When a surface Ru atom (bonded to 6 Al and 4 Ru, and to Si of the adsorbate; level with the adsorbate-free surface's top heavy atom) beside reacted SiI4 (split into ISi (on Ru) and 3 × I (on Ru)) on bare RuAl(110) (coverage 1.00 per nm²) is calculated with r²SCAN ΔSCF on r²SCAN+rVV10 geometries (remark: its lab check passed, but had no case like this; other products may be lower), the core-level Ru 3d5/2 binding-energy shift (relative to the substrate's own line) is 0.16 eV, the initial-state part of the Ru 3d5/2 shift (relative to the substrate's own line) is 0.06 eV and the final-state (screening) part of the Ru 3d5/2 shift (relative to the substrate's own line) is 0.10 eV.